First-principles data

| Compound | Symmetry | System | Functional | Surface energy [J/m²] |
|---|---|---|---|---|
| CuAlH4 | Cmmm | (100) surface, 11.8 Å film | MACE-MPA-0 (machine-learned potential) | 0.69 |
| In1 S2 Se2 Ta1 (001) | P21/c, #14 | t_film = 9.5 Å | DFT-PBEsol | 0.13 |